Calculations on the Hg_Hf defect in m-HfO₂ (net spin 1 μB at charge -3 and 0 μB at charge -4, in a metastable form at charge -4) with DFT-HSE06 (remark: one charge is never the lowest (negative U); one vibration describes it poorly; the host also self-traps holes; such barriers missed their lab check, and real ones can be far lower) yield a Marcus barrier height for hole trapping at the defect with charge -4 of 1.57 eV.